compound; space group; functional; result
triclinic C11H12Cl2N2OS2; No. 2; r2SCAN+rVV10; "avg. Bader vol. (C) 9.4 Å^3; avg. Bader vol. (H) 6.4 Å^3; avg. Bader vol. (O) 17.1 Å^3; avg. Bader vol. (N) 11.9 Å^3; avg. Bader vol. (S) 23.3 Å^3; avg. Bader vol. (Cl) 31.0 Å^3"
trigonal RbKPaBr6; No. 163; r2SCAN+rVV10; "avg. Bader vol. (Rb) 29.5 Å^3; avg. Bader vol. (K) 22.3 Å^3; avg. Bader vol. (Pa) 20.8 Å^3; avg. Bader vol. (Br) 44.6 Å^3"
tetragonal FePt6Ga; No. 123; r2SCAN; "avg. Bader vol. (Fe) 9.4 Å^3; avg. Bader vol. (Pt) 16.4 Å^3; avg. Bader vol. (Ga) 10.3 Å^3"
Sc4AgAu3; R-3m; r2SCAN; "avg. Bader vol. (Sc) 11.2 Å^3; avg. Bader vol. (Ag) 24.2 Å^3; avg. Bader vol. (Au) 28.9 Å^3"
orthorhombic Sr3Ag2Sb3; No. 63; r2SCAN+rVV10; "avg. Bader vol. (Sr) 21.0 Å^3; avg. Bader vol. (Ag) 25.3 Å^3; avg. Bader vol. (Sb) 39.6 Å^3"
hexagonal Y10RhAl3; No. 194; r2SCAN; "avg. Bader vol. (Y) 23.0 Å^3; avg. Bader vol. (Rh) 36.7 Å^3; avg. Bader vol. (Al) 36.9 Å^3"
Sr2MgWO6; I4/m; r2SCAN; "avg. Bader vol. (Sr) 15.8 Å^3; avg. Bader vol. (Mg) 4.5 Å^3; avg. Bader vol. (W) 8.3 Å^3; avg. Bader vol. (O) 13.2 Å^3"
trigonal HgAlSeBr; No. 156; r2SCAN+rVV10; "avg. Bader vol. (Hg) 38.2 Å^3; avg. Bader vol. (Al) 6.0 Å^3; avg. Bader vol. (Se) 36.0 Å^3; avg. Bader vol. (Br) 35.9 Å^3"
monoclinic Ca4VF10; No. 12; r2SCAN+U; "avg. Bader vol. (Ca) 11.3 Å^3; avg. Bader vol. (V) 10.8 Å^3; avg. Bader vol. (F) 14.0 Å^3"
orthorhombic Ag7Au5; No. 25; r2SCAN; "avg. Bader vol. (Ag) 16.4 Å^3; avg. Bader vol. (Au) 18.7 Å^3"
orthorhombic KCuUS3; No. 63; r2SCAN; "avg. Bader vol. (K) 21.3 Å^3; avg. Bader vol. (Cu) 13.3 Å^3; avg. Bader vol. (U) 19.4 Å^3; avg. Bader vol. (S) 30.0 Å^3"
hexagonal La2Mg17; No. 194; r2SCAN; "avg. Bader vol. (La) 30.9 Å^3; avg. Bader vol. (Mg) 17.7 Å^3"
LaAgCu2F8; I-4; r2SCAN+U; "avg. Bader vol. (Ag) 18.1 Å^3; avg. Bader vol. (La) 17.4 Å^3; avg. Bader vol. (Cu) 11.7 Å^3; avg. Bader vol. (F) 13.6 Å^3"
Sc5Rh4Pd; P4/mmm; r2SCAN; "avg. Bader vol. (Sc) 10.2 Å^3; avg. Bader vol. (Rh) 23.3 Å^3; avg. Bader vol. (Pd) 23.6 Å^3"
orthorhombic LaRh5P2; No. 71; r2SCAN; "avg. Bader vol. (La) 19.5 Å^3; avg. Bader vol. (Rh) 16.1 Å^3; avg. Bader vol. (P) 12.9 Å^3"
orthorhombic BaRhIn4; No. 63; r2SCAN; "avg. Bader vol. (Ba) 26.8 Å^3; avg. Bader vol. (Rh) 23.0 Å^3; avg. Bader vol. (In) 26.2 Å^3"
Ti6PtZn5; Cmmm; r2SCAN; "avg. Bader vol. (Ti) 11.7 Å^3; avg. Bader vol. (Pt) 24.5 Å^3; avg. Bader vol. (Zn) 17.9 Å^3"
orthorhombic Hf4CuC2; No. 63; r2SCAN; "avg. Bader vol. (Hf) 14.2 Å^3; avg. Bader vol. (Cu) 21.7 Å^3; avg. Bader vol. (C) 14.5 Å^3"
orthorhombic ZrNi4Zn3; No. 51; r2SCAN; "avg. Bader vol. (Zr) 12.8 Å^3; avg. Bader vol. (Ni) 13.3 Å^3; avg. Bader vol. (Zn) 12.1 Å^3"
monoclinic Y6ZnSe3S2; No. 12; r2SCAN; "avg. Bader vol. (Y) 16.1 Å^3; avg. Bader vol. (Zn) 32.0 Å^3; avg. Bader vol. (Se) 31.7 Å^3; avg. Bader vol. (S) 28.0 Å^3"
trigonal Y2ScPd3; No. 164; r2SCAN; "avg. Bader vol. (Y) 15.1 Å^3; avg. Bader vol. (Sc) 11.7 Å^3; avg. Bader vol. (Pd) 26.6 Å^3"
monoclinic Na2CO3·10H2O; No. 9; r2SCAN+rVV10; "avg. Bader vol. (Na) 8.5 Å^3; avg. Bader vol. (H) 1.8 Å^3; avg. Bader vol. (C) 3.2 Å^3; avg. Bader vol. (O) 18.6 Å^3"
LiGdSn; P63mc; r2SCAN; "avg. Bader vol. (Li) 3.7 Å^3; avg. Bader vol. (Gd) 21.3 Å^3; avg. Bader vol. (Sn) 46.3 Å^3"
monoclinic KAc2TaO6; No. 12; r2SCAN; "avg. Bader vol. (K) 19.0 Å^3; avg. Bader vol. (Ac) 21.9 Å^3; avg. Bader vol. (Ta) 10.8 Å^3; avg. Bader vol. (O) 16.0 Å^3"
triclinic C24H32N4O6; No. 2; r2SCAN+rVV10; "avg. Bader vol. (C) 8.3 Å^3; avg. Bader vol. (H) 5.6 Å^3; avg. Bader vol. (O) 17.2 Å^3; avg. Bader vol. (N) 14.1 Å^3"
Fr2TlLuF6; Fm-3m; r2SCAN; "avg. Bader vol. (Fr) 40.9 Å^3; avg. Bader vol. (Tl) 27.6 Å^3; avg. Bader vol. (Lu) 11.6 Å^3; avg. Bader vol. (F) 17.0 Å^3"
monoclinic Ba3Au8Sn3; No. 12; r2SCAN; "avg. Bader vol. (Ba) 25.5 Å^3; avg. Bader vol. (Au) 26.0 Å^3; avg. Bader vol. (Sn) 23.0 Å^3"
rhombohedral Na3In3HfS8; No. 166; r2SCAN; "avg. Bader vol. (Na) 9.4 Å^3; avg. Bader vol. (In) 14.9 Å^3; avg. Bader vol. (Hf) 12.2 Å^3; avg. Bader vol. (S) 30.8 Å^3"
Y12Fe6Sn; Im-3; r2SCAN; "avg. Bader vol. (Y) 20.8 Å^3; avg. Bader vol. (Fe) 28.1 Å^3; avg. Bader vol. (Sn) 48.2 Å^3"
ScNb2Fe9; R-3m; r2SCAN; "avg. Bader vol. (Sc) 10.9 Å^3; avg. Bader vol. (Nb) 15.3 Å^3; avg. Bader vol. (Fe) 13.5 Å^3"
tetragonal AgBiMo4O14; No. 79; r2SCAN; "avg. Bader vol. (Ag) 18.5 Å^3; avg. Bader vol. (Bi) 16.1 Å^3; avg. Bader vol. (Mo) 11.7 Å^3; avg. Bader vol. (O) 17.8 Å^3"
triclinic C8H11Cl2O2PPd; No. 2; r2SCAN+rVV10; "avg. Bader vol. (Pd) 20.1 Å^3; avg. Bader vol. (H) 6.4 Å^3; avg. Bader vol. (C) 11.1 Å^3; avg. Bader vol. (P) 7.1 Å^3; avg. Bader vol. (O) 14.4 Å^3; avg. Bader vol. (Cl) 30.7 Å^3"